HISS run on Ni3P(001) (Cmcm), 16.4 Å slab finished: work function φ = 4.31 eV
DFT-r2SCAN run on La3Pt3Ni (Imm2), (100) surface, 8.1 Å film finished: work function φ = 3.06 eV
DFT-PBEsol run on PtAu3(110) (Pmmm), 4.6 Å slab finished: work function φ = 5.68 eV
DFT-r2SCAN run on Sc6Se5S (C2/m), (010) surface, 17.1 Å film finished: work function φ = 2.98 eV
DFT-PBEsol run on YRhPdIn(110) (F-43m), 9.4 Å slab finished: work function φ = 3.70 eV
HSEsol+SOC run on ordered Ta0.5Nb0.5W(110) (P4/mmm), 6.8 Å slab finished: work function φ = 4.95 eV
DFT-PBEsol run on PdAu2Zn6(100) (C2/m), 8.3 Å slab finished: work function φ = 4.32 eV
DFT (LDA) run on CuAl4(10-11) (R-3m), 9.7 Å slab finished: work function φ = 4.32 eV
DFT (LDA) run on SnSbTe3 (P21/m), sheet, thickness of 2 layers finished: work function φ = 5.11 eV
DFT-PBEsol run on BaAgF6 (C2/m), (010) surface, 7.7 Å film finished: work function φ = 7.77 eV
DFT-PBEsol run on Sc3AgAl3Ge2 (P-62m), (10-10) surface, 5.8 Å film finished: work function φ = 3.46 eV
DFT-HSE06 run on Y5AuSe4 (I4/m), (100) surface, 9.0 Å film finished: work function φ = 2.79 eV
DFT-HSE06 run on Ba2Sr7(10-11) (P-3m1), 10.5 Å slab finished: work function φ = 2.47 eV
DFT-r2SCAN run on MnPtGe (P-6m2), (11-20) surface, 6.4 Å film finished: work function φ = 4.63 eV
DFT-r2SCAN run on Rh2Sn (Pnma), (110) surface, 8.4 Å film finished: work function φ = 4.48 eV
DFT-r2SCAN run on Fe5Co3Pd2(110) (P4/mmm), 7.7 Å slab finished: work function φ = 4.65 eV
DFT-r2SCAN run on Hf2Pt2GaBi (I-42d), (110) surface, 4.5 Å film finished: work function φ = 4.09 eV
DFT-r2SCAN run on Mg4Au3Cu(11-20) (R-3m), 6.8 Å slab finished: work function φ = 4.01 eV
DFT-PBEsol run on V5GaAl2 (I4/mmm), (100) surface, 5.5 Å film finished: work function φ = 4.53 eV
DFT-HSE06 run on ordered Hf0.5Ti0.5S0.5Se1.5, substitutional vanadium impurity at the Ti site in a sheet, 1 of 6 replaced finished: work function φ = 6.18 eV
DFT-PBEsol run on Nb5IrRh4(101) (P4/mmm), 11.2 Å slab finished: work function φ = 4.18 eV
DFT-HSE06 run on Ti5GaSb2(101) (I4/mcm), 11.5 Å slab finished: work function φ = 3.79 eV
vdW-DF2 run on Ta3WMo(010) (C2/m), 4.5 Å slab finished: work function φ = 4.79 eV
DFT-PBEsol run on PbFAt, Ag_{Pb} in a sheet, 1 of 8 replaced (remark: doubtful) finished: work function φ = 5.50 eV